Simulation summary

A nearest-neighbor Sn_Ga–Mn_Ga pair in wurtzite gallium mononitride (P63mc) (charge 0, spin 5/2, about C1 symmetry, nucleus: Ga with 4 N at 1.91 to 1.96 Å, 3.19 Å from the atom with the most spin) was studied in HSE (remark: the isotropic part lacks core polarization), where its A_iso(⁶⁹Ga) equals 8.61 MHz and its ⁶⁹Ga anisotropic hyperfine parameter b (A∥ = a + 2b) equals 0.62 MHz.